| formula | system | functional | remark | stable charge with the Fermi level at the VBM of monoclinic HfO2 [e] | stable charge with the Fermi level at the CBM of monoclinic HfO2 [e] |
|---|---|---|---|---|---|
| an O vacancy with added N near the interface of monoclinic HfO2(001) on amorphous SiO2 | 2.5 Å into the monoclinic HfO2 from interface 1 | TASK | one site in one model; shallow levels aren't counted; includes a wider rearrangement of the stack | 4 | -1 |